{"formula": "gaseous Mo(NtBu)Br2", "case": "name: dibromo(tert-butylimido)molybdenum", "xc": "PBE0-D3(BJ)//ωB97X-D3(BJ)", "remark": "not checked against measurements", "first vertical ionization energy [eV]": 7.97, "adiabatic ionization potential [eV]": 7.72, "vertical first electron affinity [eV]": 1.35}
{"formula": "Ta3N5", "sg": "Cmcm", "case": "Ga on Ta's site, on the 8f site with 6 N neighbours at a mean 2.09 Å, with chemical potentials relative to the elements of -0.28 eV for Ga and -1.68 eV for Ta", "xc": "r2SCAN with HSE06 band edges", "remark": "not checked against measurements", "E_form at the VBM (q = +1) [eV]": 2.98, "E_form at the VBM (q = -2) [eV]": 5.90}
{"formula": "rutile TiO2 with 1 Ca for Ti and 2 Ta for Ti in 8 formula units", "case": "lowest arrangement found, stress-free, space group Cm, the ideal rutile cell's axes a ≤ b", "xc": "LDA", "remark": "not checked against measurements; undoped rutile TiO2 comes out much too soft; includes local shifts around the defects", "mean Ti polar displacement ⟨u_a⟩ [angstrom]": 0.066, "average Ti polar off-centering along b [angstrom]": 0.066, "average polar displacement of Ti along c [angstrom]": 0.044}
{"formula": "Ru", "sg": "Fm-3m", "case": "slip by 1/6[11-2] on (111), beside an intrinsic fault, as in twinning", "xc": "PBEsol on r2SCAN geometries", "remark": "not checked against measurements", "unstable stacking energy measured from the perfect lattice, with relaxation only perpendicular to the slip plane [mJ/m²]": 241, "γ at the end point of the slip curve, zero at the perfect crystal, atoms relaxed only perpendicular to the slip plane [mJ/m²]": -403}
{"formula": "alpha-quartz SiO₂", "case": "(Al_Si + As_Si) complex, charge 0, atom: O with 1 As at 1.64 Å and 1 Al at 1.81 Å, 1.6 Å from the defect", "xc": "r2SCAN ΔSCF", "remark": "such values missed their lab check", "O 1s BE shift vs. pristine crystal [eV]": 0.21, "initial-state O 1s binding-energy shift with respect to the pristine crystal [eV]": 0.78, "screening contribution to the O 1s binding-energy shift with respect to the pristine crystal [eV]": -0.57}
{"formula": "CH3CC adsorbed on Ni/Si-terminated NiSi(111)", "xc": "RPBE//rev-vdW-DF2", "remark": "the same calculation in rev-vdW-DF2 missed its lab check", "formation energy with CH₄(g) and H₂(g) as reference states [eV]": 4.36}
{"formula": "amorphous Al2O3 with 7.2 OH per nm²", "case": "reaction OH* + pyrrole → NC4H4* + H2O, 1.11 nm² cell, gas at 10 Pa", "xc": "transition-state theory on optB88-vdW//r2SCAN+rVV10", "remark": "r2SCAN+rVV10 missed its lab check on sticking probabilities; includes a surface proton's move; one patch of a glass that a learned potential made; other bonds change too; the slab has a lower form", "activation energy for reaction out of the adsorbed state from the Arrhenius equation at 250 °C [eV]": 1.01, "decadic logarithm of the rate coefficient in s⁻¹ for reaction out of the adsorbed state at 250 °C": 1.8}
{"formula": "w-AlP with a 180° domain wall on (21-30)", "case": "IDB* model, kink interval 2½ cells, step mechanism: kink motion", "xc": "PBEsol", "remark": "not checked against measurements", "domain wall energy [mJ/m²]": 226.2, "domain-wall motion barrier per unit wall area [mJ/m²]": 151.1, "polarization difference across the domain wall [μC/cm²]": 184.1}